Calculated properties

When Li₂PbSe₂ (space group P3̄m1) is calculated with r2SCANh, the calculated direct gap E_g,dir is 2.399 eV.
When CsKPbF6 (space group P3m1) (-3% biaxial strain in the (0001) plane) is calculated with DD-RSH-CAM, the calculated direct gap E_g,dir is 9.141 eV.
When AlAs (space group P4₂/mnm) is calculated with HSE06, the calculated direct gap E_g,dir is 2.306 eV. Experiment gives AlAs (phase not stated) a smallest direct gap of 3.13 eV (4 K).
We ran DD-PBE0 on BeHg2Cd2S5 (space group Imm2) and found that its calculated direct gap E_g,dir is 1.458 eV.
When marcasite-type OsP₂ is calculated with M06, the calculated direct gap E_g,dir is 2.591 eV.
When RbZnP (space group P6₃/mmc) is calculated with HSE06, the calculated direct gap E_g,dir is 1.451 eV.
We ran GLLB-SC on PH₄Br (space group P4/nmm) (+4.5% shear strain between [100] and [001]) and found that its calculated direct gap E_g,dir is 7.241 eV.
We ran HSE06 on CuAl₂AsS₂ (space group I4̄m2) (on the lattice of CuAl2AsSe2) and found that its calculated direct gap E_g,dir is 1.767 eV.